First-principles data

| Crystal | System | Functional | Remark | Result |
|---|---|---|---|---|
| CH3CHCHC adsorbed on Al/Sc-terminated Al3Sc(111) | - | rev-vdW-DF2 | this method missed its lab check | formation energy relative to CH4(g) and H2(g) 3.87 eV |
| Cl_O in amorphous In-Zn oxide (In:Zn = 2:1) | O site, d(O–Zn) = 1.96, 2.04 Å and d(O–In) = 2.13, 2.20 Å in the defect-free cell, EF = E_CBM, chemical potentials from ½Cl2 and ½O2 | HSE06 (relaxed in HSE06) | a learned potential made the glass; not checked against measurements; one site in one model | formation energy in charge state +1 1.50 eV |
| one added water molecule (whole or as two hydroxyls) in amorphous InGaZnO4 of low density (5.53 g/cm³) | at a site beside a void where it rests at charge 0 as two hydroxyls, with O bonded to Ga at 1.97 Å, Zn at 2.01 Å, and O bonded to Ga at 1.90 Å, Ga at 1.91 Å, Fermi level at the conduction band minimum, against water vapour | DD-PBE0 | a learned potential made the glass; not checked against measurements, and a related check on crystals missed; without dispersion; one site in one model; includes a lasting rearrangement of the glass | formation energy in charge state 0 -0.87 eV |
| SiH3* on Si-terminated C54-TiSi2(111) with 4.4 preadsorbed CH3CH(CH3)O* per nm² | slab area 1.36 × 10⁻¹⁴ cm² per cell | rev-vdW-DF2 | this method missed its lab check on clean surfaces; the surface itself rearranges; an adsorbed state may be short-lived; the layer has a lower arrangement that the search missed; the search may have missed a lower arrangement of the layer | formation energy relative to SiH4(g) and H2(g) 0.32 eV; ΔΔE_ads vs. clean surface (positive = weaker binding) 0.72 eV |
| peroxide O-O dimer (self-trapped holes, defect charge +2) in amorphous Ga-Zn-O (5:1 Ga:Zn) | on atoms within a few Å of an O site at the top of the valence band, originally bonded to Ga at 1.75 Å, Ga at 1.79 Å, Fermi level at the conduction band minimum, against the perfect film | DD-PBE0 | a learned potential made the glass; not checked against measurements, and a related check on crystals missed; one site in one model | formation energy in charge state +2 6.07 eV |
| Ru(CH3NC(CH3)NCH2)(Me-amd)(CO)2 adsorbed on Ru(10-11) | Me-amd: N,N'-dimethylacetamidinate | r2SCAN+rVV10//rev-vdW-DF2 | the same calculation in rev-vdW-DF2 missed its lab check | ΔEf (vs. Ru(s), CH4(g), NH3(g), H2O(g), H2(g)) 8.85 eV |
| B2* on Si-terminated TaSi2(10-12) | - | RPBE//rev-vdW-DF2 | the same calculation in rev-vdW-DF2 missed its lab check | formation energy relative to BH3(g) and H2(g) -1.17 eV |
| cyclo-CCHCH(O)CHCHCH adsorbed on Ir(211) | - | rev-vdW-DF2 | this method missed its lab check | ΔEf (vs. H2O(g), CH4(g), H2(g)) 5.60 eV |
| interstitial oxygen in amorphous indium gallium oxide (In:Ga = 1:2) | site that forms a peroxide in charge state 0, with O–Ga bond lengths of 1.88 and 2.12 Å for one O and 2.00 and 2.01 Å for the other, EF at the CBM, referenced to ½O2 | DD-PBE0 | a learned potential made the glass; not checked against measurements, and a related check on crystals missed; a single hole may be bound too weakly; one site in one model; includes a lasting rearrangement of the glass | formation energy in charge state -1 -0.87 eV |
| substitutional chlorine impurity (Cl_O) in amorphous Ga2O3 | for EF at the conduction band minimum and ½Cl2 and ½O2 reservoirs, at the oxygen site formerly bound to gallium at 1.86, 1.86 and 1.91 Å | r2SCAN | a learned potential made the glass; not checked against measurements; one site in one model | formation energy in charge state +1 3.37 eV |
| Mo(NH2)(CO)4 adsorbed on the Mo/N-terminated (001) surface of β-Mo2N | - | RPBE//rev-vdW-DF2 | the same calculation in rev-vdW-DF2 missed its lab check | ΔEf (vs. Mo(s), CH4(g), H2O(g), NH3(g), H2(g)) 6.30 eV |
| Ru(tmm)(CO)2 adsorbed on Al-terminated RuAl(100) | tmm: trimethylenemethane | RPBE//rev-vdW-DF2 | the same calculation in rev-vdW-DF2 missed its lab check; a bond is so stretched that an adsorbate may be little more than its pieces | ΔEf [Ru(s), CH4(g), H2O(g), H2(g) reference] 6.88 eV |
| N on O's site in amorphous In-Zn oxide (In:Zn = 1:1) | at an O site originally bonded to Zn at 1.86 Å, Zn at 1.88 Å, In at 2.07 Å, Fermi level at the conduction band minimum, against ½N2 and ½O2 | HISS | a learned potential made the glass; not checked against measurements, and a related check on crystals missed; a single hole may be bound too weakly; one site in one model | formation energy in charge state 0 4.40 eV |
| substitutional fluorine impurity (F_O) in amorphous In-Ga-Zn-O of composition In:Ga:Zn = 4:2:3 | where the host O had bonds of 1.85 Å to Ga and 2.09 and 2.14 Å to In, Fermi level at the bottom of the conduction band, with respect to 1/2 F2 and 1/2 O2 | r2SCAN | a learned potential made the glass; not checked against measurements; one site in one model | formation energy in charge state +1 -1.33 eV |
| CHNH2 adsorbed on Ni/Si-terminated NiSi(010) (axes b < a < c) | - | rev-vdW-DF2 | this method missed its lab check | ΔEf (vs. CH4(g), NH3(g), H2(g)) 0.41 eV |
| one added water molecule (whole or as two hydroxyls) in amorphous In-Zn oxide (In:Zn = 1:2) | at a site beside a void where it rests at charge 0 as two hydroxyls, with O bonded to Zn at 1.99 Å, Zn at 2.14 Å, In at 2.27 Å, and O bonded to Zn at 2.09 Å, In at 2.17 Å, Fermi level at the conduction band minimum, against water vapour | HSE06 (relaxed in HSE06) | a learned potential made the glass; not checked against measurements, and a related check on crystals missed; without dispersion; one site in one model | formation energy in charge state 0 -1.36 eV |
| substitutional nitrogen impurity (N_O) in amorphous In-Ga-Zn-O of composition In:Ga:Zn = 2:3:1 | O site, d(O–Ga) = 1.95, 2.12 Å and d(O–In) = 2.13, 2.30 Å in the defect-free cell, EF = E_CBM, chemical potentials from ½N2 and ½O2 | DD-PBE0 | a learned potential made the glass; not checked against measurements, and a related check on crystals missed; one site in one model | formation energy in charge state +1 6.02 eV; formation energy in charge state -1 3.17 eV |
| CH2/θ-CuAl2(001) (Al-terminated) | - | RPBE//rev-vdW-DF2 | the same calculation in rev-vdW-DF2 missed its lab check | formation energy relative to CH4(g) and H2(g) 0.57 eV |
| Ni(EtCp) adsorbed on Si-terminated NiSi2(111) | - | RPBE//rev-vdW-DF2 | the same calculation in rev-vdW-DF2 missed its lab check | E_form (ref. Ni(s), CH4(g), H2(g)) 7.45 eV |
| SiH3 adsorbed on Mo(110) precovered with 2.9 (CH3)3CN per nm² | 1.75 nm² cell | r2SCAN+rVV10//rev-vdW-DF2 | the same calculation in rev-vdW-DF2 missed its lab check on clean surfaces; an adsorbed state may be short-lived | formation energy relative to SiH4(g) and H2(g) -2.24 eV |
| Si vacancy near the interface of SiO2 on the polar faces of 4H-SiC (model 4) | 3.8 Å into the 4H-SiC from interface 2, the C face, (000-1), of 4H-SiC against SiO2, at a site bonded to 4 C, Fermi level at the VBM of 4H-SiC, against Si | HISS | one site in one model; not checked against measurements | defect formation energy in charge state -1 10.01 eV; defect formation energy in charge state -2 12.74 eV; defect formation energy in charge state -3 15.96 eV; defect formation energy in charge state -4 19.69 eV |
| self-trapped holes (a peroxide at charge +2) in amorphous Ga-Zn oxide (Ga:Zn = 1:1) | on atoms within a few Å of an O site at the top of the valence band, originally bonded to Ga at 1.81 Å, Zn at 1.88 Å, Zn at 1.96 Å, Fermi level at the conduction band minimum, against the perfect film | HISS | a learned potential made the glass; not checked against measurements, and a related check on crystals missed; one site in one model; includes a lasting rearrangement of the glass | formation energy in charge state +2 5.51 eV |
| CH3CHCH adsorbed on RhSi(011) (MnP type, b < a < c setting) with Si termination | - | rev-vdW-DF2 | this method missed its lab check | formation energy relative to CH4(g) and H2(g) 2.38 eV |
| near-interface H interstitial in HfO2/Si(001) | 0.9 Å into the Si from interface 1, the upper (001) face of Si against HfO2, bonded to 1 O at charge +1, bonded to 1 Si at charge -1, Fermi level at the VBM of Si, against H2 molecules | HSE06 | one site in one model; its depth differs with its charge; not checked against measurements | defect formation energy in charge state +1 -0.12 eV |